DFT results

a single Al adatom at a B-type step on Al(111) with W in every other edge site was studied in transition-state theory on RPBE with r²SCAN+rVV10's prefactor (remark: the same calculation in r2SCAN+rVV10 missed its lab check on barriers; the added element's arrangement is assumed; only a scale, as the barrier is under 3 kT), where its rate per path of descending the step by a hop (25 °C) equals 1.5e+11 s⁻¹, its rate per path of descending the step by a hop (100 °C) equals 2.7e+11 s⁻¹, its rate per path of descending the step by a hop (250 °C) equals 5.3e+11 s⁻¹ and its rate per path of descending the step by a hop (400 °C) equals 7.7e+11 s⁻¹.